Q: What does PBE0-1/3 give for TiS3 in P21/m?
A: The theoretical maximum bandgap in the neighbourhood of the Fermi energy is 2.346 eV and the theoretical electronic gap between occupied and empty levels is 2.346 eV.
In experiments on TiS3 (P21/m), the band gap is 1.3 eV.

Q: What does HISS+SOC give for a (10-10)-oriented surface of cesium thorium iodide (Cs2ThI6) in P-3m1 (film thickness 7.2 Å)?
A: The theoretical VBM–CBM gap is 4.32 eV.

Q: What does r2SCAN give for Sc8C2N2Se3S in C2/m?
A: The mean bond length at the Se site for 6-fold coordination is 2.706 Å and the mean bond length at the S site for 6-fold coordination is 2.682 Å.

Q: What does vdW-DF3-opt1 give for a (010)-oriented surface of Al3NiRh2Zr2Hf in Amm2 (film thickness 12.1 Å)?
A: The electronic density of states near the Fermi level (within about 0.2 eV) is 0.770 states/eV per atom.